{"formula": "Sn2Mn", "sg": "No. 140", "measured": "ordered moment 2.33 μB (tetragonal, for Mn, 4.2 K)", "xc": "mBEEF", "electronic density of states near the Fermi level (within about 0.4 eV) [states/eV per atom]": 0.675, "spin polarization near the Fermi level [%]": -32.01, "highest spin magnetic moment among all atomic sites [μ_B]": 3.476}
{"formula": "Ga2InZnSr", "sg": "No. 5", "xc": "r2SCAN+rVV10+SOC", "electronic density of states near the Fermi level (within about 0.4 eV) [states/eV per atom]": 0.282}
{"formula": "Ti2WMoS2Se6", "sg": "Pmm2", "case": "-2% biaxial strain in the (010) plane", "xc": "v2-sregTM", "electronic density of states near the Fermi level (within about 0.4 eV) [states/eV per atom]": 0.530}
{"formula": "Ti2SnPtSe8", "sg": "P2/m", "xc": "r2SCAN+D3(BJ)", "electronic density of states near the Fermi level (within about 0.4 eV) [states/eV per atom]": 0.264, "Γ-point frequency of the computational cell's topmost phonon branch [cm⁻¹]": 298.2}
{"formula": "CsCl-type AgY", "xc": "DFT-LDA", "electronic density of states near the Fermi level (within about 0.4 eV) [states/eV per atom]": 0.802}
{"formula": "TiNbSi4C6", "sg": "Pmm2", "xc": "GGA-PBEsol", "electronic density of states near the Fermi level (within about 0.4 eV) [states/eV per atom]": 0.213, "VRH shear modulus G [GPa]": 83.34, "VRH Young's modulus [GPa]": 220.4, "νH": 0.322, "isotropic aggregate VP [km/s]": 8.945, "shear sound speed (polycrystalline) [km/s]": 4.583}
{"formula": "Sn2CuBaGe", "sg": "No. 107", "xc": "LAK", "electronic density of states near the Fermi level (within about 0.4 eV) [states/eV per atom]": 0.230}
{"formula": "Cu2GeS3", "sg": "No. 44", "xc": "GGA-PBEsol", "electronic density of states near the Fermi level (within about 0.4 eV) [states/eV per atom]": 0.142}